Within PBEsol, ruthenium on a lattice site in Rh (1 of 27 replaced) is found to have a density of states within about 0.4 eV of the Fermi level of 1.314 states/eV per atom.
Within LDA, a neutral Ga-on-In antisite (next to 1 In, 1 S and 2 Se) in In3GaSe2S2 (Pm) (32-atom cell) is found to have a theoretical widest gap near the Fermi level of 0.409 eV and a theoretical gap between filled and empty levels of 0.409 eV.
Within vdW-DF-cx, the (100) facet of KPbF2Br (Cmcm) (11.9 Å thick film) is found to have an ionization energy of 6.0 eV.
Within PET-OMAD-S (machine-learned potential), Cd substituting for In in InSeS (P21/c) (1 in 8) is found to have a substitution energy of 0.7 eV.